First-principles data

| formula | symmetry | functional | result |
|---|---|---|---|
| trigonal NaLi2LaAs2 | P-3m1, #164 | r2SCAN | 5d orbital population per La atom (occupied states) 1.9; 4f orbital population per La atom (occupied states) 0.2; centre of gravity of the occupied La 4f states with respect to the top of the valence band -1.13 eV; 4s orbital population per As atom (occupied states) 1.6; centre of gravity of the occupied As 4s states with respect to the top of the valence band -9.72 eV; 4p orbital population per As atom (occupied states) 4.4 |
| rhombohedral Ba2Hf7O16 | R-3, #148 | r2SCAN | 5p orbital population per Ba atom (occupied states) 5.9; centre of gravity of the occupied Ba 5p states with respect to the top of the valence band -9.86 eV; 5d orbital population per Hf atom (occupied states) 1.7; centre of gravity of the occupied Hf 5d states with respect to the top of the valence band -2.98 eV; 2p orbital population per O atom (occupied states) 5.0; centre of gravity of the occupied O 2p states with respect to the top of the valence band -1.98 eV |
| triclinic Na3Np2NbN6 | P-1, #2 | r2SCAN | 6d orbital population per Np atom (occupied states) 1.8; centre of gravity of the occupied Np 6d states with respect to the top of the valence band -3.82 eV; 5f orbital population per Np atom (occupied states) 3.8; centre of gravity of the occupied Np 5f states with respect to the top of the valence band -1.47 eV; 4d orbital population per Nb atom (occupied states) 2.9; centre of gravity of the occupied Nb 4d states with respect to the top of the valence band -3.85 eV |
| Ba6Po5Se | C2/m | r2SCAN+rVV10 | 5p orbital population per Ba atom (occupied states) 6.0; centre of gravity of the occupied Ba 5p states with respect to the top of the valence band -12.84 eV; 6p orbital population per Po atom (occupied states) 5.4; centre of gravity of the occupied Po 6p states with respect to the top of the valence band -1.01 eV; 4p orbital population per Se atom (occupied states) 5.4; centre of gravity of the occupied Se 4p states with respect to the top of the valence band -1.48 eV |
| monoclinic Cs3VO3Se | P21/m, #11 | r2SCAN+rVV10 | 4p orbital population per Se atom (occupied states) 5.1; centre of gravity of the occupied Se 4p states with respect to the top of the valence band -0.67 eV |
| tetragonal PtS | P42/m, #84 | r2SCAN | 5d orbital population per Pt atom (occupied states) 8.7; centre of gravity of the occupied Pt 5d states with respect to the top of the valence band -2.89 eV; 3p orbital population per S atom (occupied states) 4.4; centre of gravity of the occupied S 3p states with respect to the top of the valence band -4.85 eV |
| monoclinic TlH2Br3 | C2/c, #15 | r2SCAN+rVV10 | 6s orbital population per Tl atom (occupied states) 2.0; centre of gravity of the occupied Tl 6s states with respect to the top of the valence band -3.24 eV; 6p orbital population per Tl atom (occupied states) 0.8; 1s orbital population per H atom (occupied states) 0.6; centre of gravity of the occupied H 1s states with respect to the top of the valence band -4.93 eV; 4p orbital population per Br atom (occupied states) 5.3 |
| rhombohedral K4Pa3NpN8 | R-3m, #166 | r2SCAN | 6d orbital population per Np atom (occupied states) 1.8; centre of gravity of the occupied Np 6d states with respect to the top of the valence band -3.03 eV; 5f orbital population per Np atom (occupied states) 3.7; centre of gravity of the occupied Np 5f states with respect to the top of the valence band -1.20 eV; 2p orbital population per N atom (occupied states) 3.9; centre of gravity of the occupied N 2p states with respect to the top of the valence band -2.40 eV |
| Sr2MgIrO6 | I4/m | r2SCAN | 5d orbital population per Ir atom (occupied states) 6.0; centre of gravity of the occupied Ir 5d states with respect to the top of the valence band -5.37 eV; 2p orbital population per O atom (occupied states) 5.1; centre of gravity of the occupied O 2p states with respect to the top of the valence band -2.96 eV |
| CaY6Se8 | Fm-3m | r2SCAN+rVV10 | 4d orbital population per Y atom (occupied states) 2.1; 4p orbital population per Se atom (occupied states) 4.7; normalized first moment of the occupied Se 4p projected density of states about E_F -4.63 eV |
| tetragonal ZrTi2InC | P4/mmm, #123 | r2SCAN | 4d orbital population per Zr atom (occupied states) 3.1; normalized first moment of the occupied Zr 4d projected density of states about E_F -2.46 eV; 3d orbital population per Ti atom (occupied states) 2.8; normalized first moment of the occupied Ti 3d projected density of states about E_F -1.97 eV; 5s orbital population per In atom (occupied states) 1.2; normalized first moment of the occupied In 5s projected density of states about E_F -6.47 eV |
| orthorhombic K2Na3InO4 | Pnnm, #58 | r2SCAN | 2p orbital population per O atom (occupied states) 5.2; centre of gravity of the occupied O 2p states with respect to the top of the valence band -0.73 eV |
| tetragonal PrNi2B2C | I4/mmm, #139 | r2SCAN | 5d orbital population per Pr atom (occupied states) 2.1; normalized first moment of the occupied Pr 5d projected density of states about E_F -3.62 eV; 3d orbital population per Ni atom (occupied states) 8.8; normalized first moment of the occupied Ni 3d projected density of states about E_F -2.31 eV; 2p orbital population per B atom (occupied states) 2.6; normalized first moment of the occupied B 2p projected density of states about E_F -4.64 eV |
| TaNb2Ir | Ama2 | r2SCAN | 5d orbital population per Ta atom (occupied states) 3.9; normalized first moment of the occupied Ta 5d projected density of states about E_F -2.54 eV; 4d orbital population per Nb atom (occupied states) 4.2; normalized first moment of the occupied Nb 4d projected density of states about E_F -2.51 eV; 5d orbital population per Ir atom (occupied states) 7.8; normalized first moment of the occupied Ir 5d projected density of states about E_F -3.65 eV |
| tetragonal Y2Pt4AlSn3 | P-4m2, #115 | r2SCAN | 5s orbital population per Sn atom (occupied states) 1.3; normalized first moment of the occupied Sn 5s projected density of states about E_F -8.42 eV; 5p orbital population per Sn atom (occupied states) 2.8; normalized first moment of the occupied Sn 5p projected density of states about E_F -3.77 eV |
| monoclinic La4CoPdI2 | P2/m, #10 | r2SCAN+rVV10 | 4d orbital population per Pd atom (occupied states) 9.1; normalized first moment of the occupied Pd 4d projected density of states about E_F -3.94 eV; 5p orbital population per I atom (occupied states) 5.2; normalized first moment of the occupied I 5p projected density of states about E_F -4.99 eV |
| C14H14N2O4 | P-1 | r2SCAN+rVV10 | 2p orbital population per C atom (occupied states) 2.7; centre of gravity of the occupied C 2p states with respect to the top of the valence band -4.61 eV; 1s orbital population per H atom (occupied states) 0.7; centre of gravity of the occupied H 1s states with respect to the top of the valence band -5.38 eV; 2p orbital population per O atom (occupied states) 4.7; centre of gravity of the occupied O 2p states with respect to the top of the valence band -3.08 eV |
| orthorhombic NiCu3Au4 | Pmmm, #47 | r2SCAN | 3d orbital population per Ni atom (occupied states) 9.0; normalized first moment of the occupied Ni 3d projected density of states about E_F -0.96 eV; 3d orbital population per Cu atom (occupied states) 9.8; normalized first moment of the occupied Cu 3d projected density of states about E_F -2.52 eV; 5d orbital population per Au atom (occupied states) 9.7; normalized first moment of the occupied Au 5d projected density of states about E_F -4.78 eV |
| tetragonal Ba2NiGa7 | P-4m2, #115 | r2SCAN | 5p orbital population per Ba atom (occupied states) 5.9; normalized first moment of the occupied Ba 5p projected density of states about E_F -13.43 eV; 3d orbital population per Ni atom (occupied states) 8.9; normalized first moment of the occupied Ni 3d projected density of states about E_F -1.33 eV; 4s orbital population per Ga atom (occupied states) 1.1; normalized first moment of the occupied Ga 4s projected density of states about E_F -6.38 eV |
| cubic Eu3S4 | I-43d, #220 | r2SCAN | 5d orbital population per Eu atom (occupied states) 1.6; 4f orbital population per Eu atom (occupied states) 6.6; normalized first moment of the occupied Eu 4f projected density of states about E_F -0.52 eV; 3p orbital population per S atom (occupied states) 4.6; normalized first moment of the occupied S 3p projected density of states about E_F -2.23 eV |
| hexagonal LaAuAs | P63/mmc, #194 | r2SCAN | 4s orbital population per As atom (occupied states) 1.6; normalized first moment of the occupied As 4s projected density of states about E_F -11.44 eV; 4p orbital population per As atom (occupied states) 3.8; normalized first moment of the occupied As 4p projected density of states about E_F -3.30 eV |
| orthorhombic La5Co2In | Immm, #71 | r2SCAN | 5d orbital population per La atom (occupied states) 2.3; normalized first moment of the occupied La 5d projected density of states about E_F -1.56 eV; 4f orbital population per La atom (occupied states) 0.2; normalized first moment of the occupied La 4f projected density of states about E_F -1.18 eV; 3d orbital population per Co atom (occupied states) 8.0; normalized first moment of the occupied Co 3d projected density of states about E_F -1.55 eV |
| monoclinic Na2CeVF8 | P2/m, #10 | r2SCAN+U | 5d orbital population per Ce atom (occupied states) 0.9; centre of gravity of the occupied Ce 5d states with respect to the top of the valence band -6.13 eV; 4f orbital population per Ce atom (occupied states) 1.2; centre of gravity of the occupied Ce 4f states with respect to the top of the valence band -0.37 eV; 3d orbital population per V atom (occupied states) 2.9; centre of gravity of the occupied V 3d states with respect to the top of the valence band -3.28 eV |
| LaRhCN | P4/nmm | r2SCAN | 2p orbital population per C atom (occupied states) 2.7; normalized first moment of the occupied C 2p projected density of states about E_F -6.04 eV; 2p orbital population per N atom (occupied states) 3.7; normalized first moment of the occupied N 2p projected density of states about E_F -5.09 eV |